[r2SCAN-D4/SMD//B3LYP-D4] Si–N bond-breaking reaction of Si(NH₂)F₂-N(SiH₃)₂ (a cluster representing silicon nitride) with HF and HCl in water, extra explicit H2O: 3, etchant: 1 mol/L, preassociated, mechanism: associative (remark: this method missed its lab check; the change with temperature is unreliable; a structure keeps a stray imaginary mode; probably overstates the barrier, as another protonated group would leave first; ωB97M-V's Si-N barriers are far below those from measured etch rates): common logarithm of the transition-state theory (TST) rate per bond per second with 1 molar pre-associated etchant at 80 °C = 8.3
[HSE] sinoite (disilicon dinitride oxide), complex of a substitutional fluorine impurity at the oxygen site and a substitutional aluminum impurity at the silicon site, charge -1, spin 1/2, about C1 symmetry, nucleus: Si with 3 N at 1.75 to 1.78 Å and 1 F at 1.93 Å, with the most spin (remark: this charge is never the stable one; the isotropic part lacks core polarization): ²⁹Si isotropic hf coupling (Axx + Ayy + Azz)/3 = -677 MHz, anisotropic part b of the silicon-29 hyperfine interaction (where A∥ = a + 2b) = -41.1 MHz
[PBEsol on rescaled r2SCAN geometries] tantalum(III) nitride (P6̄2m, No. 189), interstitial argon atom, at 1 bar Ar, assuming no compound formation (remark: not checked against measurements; the small cell strains the interstitial, raising its energy): base-10 logarithm of the solid solubility of argon at 100 °C in atoms per matrix atom = -179.4, base-10 logarithm of the solid solubility of argon at 400 °C in atoms per matrix atom = -102.9, base-10 logarithm of the solid solubility of argon at 800 °C in atoms per matrix atom = -67.5
[ωB97X-D3(BJ)] transition state of the gas-phase protolysis NbCp(CO)4 + CH3OH → Nb(CH3O)(CO)4 + CpH, singlet reaction channel: r_H–C (forming bond) = 1.30 Å, Mayer bond order of the forming H-C bond = 0.59